formula; space group; case; theory; remark; result
YGaAlN3; C2/m; constrained to the YScAlN3 lattice; PBEsol; -; "average nearest-neighbor distance 2.069 angstrom; average distance from the Ga site to its 6 nearest neighbors 2.235 angstrom"
YSc4In3N8; Pm; +2% biaxial strain in the (001) plane, other dimensions held; PBEsol; -; "average nearest-neighbor distance 2.283 angstrom; minimum distance from In to its nearest neighbors 2.308 angstrom; largest In–ligand distance in the first coordination shell 2.458 angstrom"
AgTe3; R3m; on the lattice of InTe3; PBEsol; -; "average nearest-neighbor distance 2.925 angstrom; average distance from the Ag site to its 6 nearest neighbors 2.865 angstrom"
Ni4ZnO5; Immm; under biaxial strain of +3% in the (001) plane, other dimensions fixed; PBE; -; "average nearest-neighbor distance 2.133 angstrom; minimum distance from Ni to its nearest neighbors 2.121 angstrom; largest Ni–ligand distance in the first coordination shell 2.183 angstrom"
PrCuAl3; I4mm; +1.5% shear, axes [110] and [001]; PBEsol; -; "average nearest-neighbor distance 2.538 angstrom; minimum distance from Pr to its nearest neighbors 3.098 angstrom; largest Pr–ligand distance in the first coordination shell 3.403 angstrom"
HfGe2SiO8; Pm; constrained to the HfSn2SiO8 lattice; PBEsol; -; "average nearest-neighbor distance 1.945 angstrom; average distance from the Ge site to its 6 nearest neighbors 2.001 angstrom"
Ag2S; Cmcm; ε = +3% along [100], all other strain components zero; PBEsol; -; "average nearest-neighbor distance 2.430 angstrom; minimum distance from Ag to its nearest neighbors 2.385 angstrom; largest Ag–ligand distance in the first coordination shell 2.687 angstrom"
zincblende InSb; F-43m; ε = +2% along [001], all other strain components zero; PBE; -; "average nearest-neighbor distance 2.881 angstrom; minimum distance from Sb to its nearest neighbors 2.881 angstrom; largest Sb–ligand distance in the first coordination shell 2.881 angstrom"
Mg3Zn2Cd3Se8; Pm; constrained to the Mg3Zn2Cd3S8 lattice; r²SCAN; -; "average nearest-neighbor distance 2.473 angstrom; average distance from the Se site to its 4 nearest neighbors 2.593 angstrom"
InAlSb2; Amm2; +3% shear, axes [100] and [010]; r²SCAN; -; "average nearest-neighbor distance 2.858 angstrom; minimum distance from In to its nearest neighbors 2.874 angstrom; largest In–ligand distance in the first coordination shell 3.299 angstrom"
LaLuAl2O6; P2_1/c; constrained to the YLuAl2O6 lattice; r²SCAN; -; "average nearest-neighbor distance 1.837 angstrom; average distance from the La site to its 4 nearest neighbors 2.319 angstrom"
WMoN2; Pmm2; +4.5% shear, axes [010] and [100]; PBEsol; -; "average nearest-neighbor distance 2.133 angstrom; minimum distance from W to its nearest neighbors 2.133 angstrom; largest W–ligand distance in the first coordination shell 2.217 angstrom"
monoclinic ZrO2; P21/c; +1.6% biaxial strain in the (010) plane, other dimensions held; PBEsol; -; "average nearest-neighbor distance 2.090 angstrom; minimum distance from Zr to its nearest neighbors 2.053 angstrom; largest Zr–ligand distance in the first coordination shell 2.303 angstrom"
Cd2ZnSSe2; Cm; under biaxial strain of +2% in the (100) plane, other dimensions fixed; r²SCAN; -; "average nearest-neighbor distance 2.534 angstrom; minimum distance from S to its nearest neighbors 2.408 angstrom; largest S–ligand distance in the first coordination shell 2.607 angstrom"
Li2BiAsF12; P-1; under biaxial strain of +1.6% in the (001) plane, other dimensions fixed; PBE; -; "average nearest-neighbor distance 1.916 angstrom; minimum distance from As to its nearest neighbors 1.768 angstrom; largest As–ligand distance in the first coordination shell 1.770 angstrom"
YScAl2N4; Pmm2; ε = -4.5% along [100], all other strain components zero; PBEsol; -; "average nearest-neighbor distance 2.046 angstrom; minimum distance from N to its nearest neighbors 1.962 angstrom; largest N–ligand distance in the first coordination shell 2.300 angstrom"
YSc4GaN6; Cmmm; under biaxial strain of +1.6% in the (010) plane, other dimensions fixed; r²SCAN; -; "average nearest-neighbor distance 2.226 angstrom; minimum distance from Ga to its nearest neighbors 2.214 angstrom; largest Ga–ligand distance in the first coordination shell 2.318 angstrom"
cubic Laves phase NbCr2; -; under biaxial strain of +2% in the (111) plane, other dimensions fixed; PBE; -; "average nearest-neighbor distance 2.610 angstrom; minimum distance from Nb to its nearest neighbors 2.890 angstrom; largest Nb–ligand distance in the first coordination shell 3.058 angstrom"
Zr2Cr2WRe; C2/m; constrained to the Zr2V2WRe lattice; PBEsol; -; "average nearest-neighbor distance 2.748 angstrom; average distance from the Cr site to its 6 nearest neighbors 2.613 angstrom"
WSSe; -; sheet, biaxial in-plane strain ε = -1%; PBEsol; -; "average nearest-neighbor distance 2.433 angstrom; thickness excluding van der Waals radii 3.415 angstrom; minimum distance from W to its nearest neighbors 2.389 angstrom; largest W–ligand distance in the first coordination shell 2.521 angstrom"
WVS2Te2; -; sheet, constrained to the WMoS2Te2 lattice; PBE; -; "average nearest-neighbor distance 2.482 angstrom; thickness excluding van der Waals radii 3.316 angstrom; average distance from the V site to its 6 nearest neighbors 2.537 angstrom"
Co6PdGaN2; P4/mmm; +4.5% shear, axes [110] and [001]; PBEsol; -; "average nearest-neighbor distance 1.998 angstrom; minimum distance from Ga to its nearest neighbors 2.527 angstrom; largest Ga–ligand distance in the first coordination shell 2.625 angstrom"
Ti2SeTe3; -; sheet; PBE; -; "average nearest-neighbor distance 2.681 angstrom; thickness excluding van der Waals radii 3.682 angstrom; cell parameter a 3.671 angstrom; lattice parameter b 6.369 angstrom; average distance from the Ti site to its 6 nearest neighbors 2.751 angstrom"
GeBiSbS4; -; sheet, +0.8% biaxial strain in its plane; LDA; -; "average nearest-neighbor distance 2.648 angstrom; thickness excluding van der Waals radii 9.725 angstrom; minimum distance from S to its nearest neighbors 2.486 angstrom; largest S–ligand distance in the first coordination shell 2.969 angstrom"
WMoO6; -; sheet, biaxial in-plane strain ε = +0.8%; PBEsol; doubtful; "average nearest-neighbor distance 1.768 angstrom; minimum distance from W to its nearest neighbors 1.684 angstrom; largest W–ligand distance in the first coordination shell 2.068 angstrom"
LiNiO2; P4/mmm; under biaxial strain of +1.5% in the (110) plane, other dimensions fixed; PBE; -; "average nearest-neighbor distance 1.947 angstrom; minimum distance from Li to its nearest neighbors 1.947 angstrom; largest Li–ligand distance in the first coordination shell 2.079 angstrom"
Zn2Al2O5; P6_3/mmc; under biaxial strain of -3% in the (10-10) plane, other dimensions fixed; PBEsol; -; "average nearest-neighbor distance 1.870 angstrom; minimum distance from Zn to its nearest neighbors 1.901 angstrom; largest Zn–ligand distance in the first coordination shell 1.912 angstrom"
Hf4CN2; I4/mmm; constrained to the Nb4CN2 lattice; r²SCAN; -; "average nearest-neighbor distance 2.156 angstrom; average distance from the Hf site to its first coordination shell 2.194 angstrom"
Pt10PbSnSi2; Pmmm; +3.6% shear, axes [100] and [010]; PBEsol; -; "average nearest-neighbor distance 2.527 angstrom; minimum distance from Pb to its nearest neighbors 2.847 angstrom; largest Pb–ligand distance in the first coordination shell 2.951 angstrom"
AlMo; Cmmm; on the lattice of WMo; r²SCAN; -; "average nearest-neighbor distance 2.691 angstrom; average distance from the Al site to its 8 nearest neighbors 2.751 angstrom"
W3MoSe4Te4; Pm; +2.4% uniaxial strain along [100], other dimensions held; rev-vdW-DF2; -; "average nearest-neighbor distance 2.615 angstrom; minimum distance from Se to its nearest neighbors 2.556 angstrom; largest Se–ligand distance in the first coordination shell 2.572 angstrom"
Sn2Cd2S3Te; -; sheet; rev-vdW-DF2; -; "average nearest-neighbor distance 2.698 angstrom; thickness excluding van der Waals radii 8.798 angstrom; cell parameter a 4.083 angstrom; lattice parameter b 4.100 angstrom; average distance from the Cd site to its first coordination shell 2.821 angstrom"